Calculated properties

At the HSE06@PBE level, the (110) facet of Pt1 Si1 Zr1 (F-43m, no. 216) (10.7 Å film) (remark: doubtful: the step to a band edge, which was taken from another method's bands, may not hold here) shows a CBM depth below vacuum of 3.6 eV.
According to LDA, the B_Si defect in Cu2 Hg1 Se4 Si1 (I-4, no. 82) (1 in 4) has a calculated ε(lowest unoccupied) − ε(highest occupied) of 0.000 eV and a calculated largest Eg near the Fermi energy of 0.237 eV.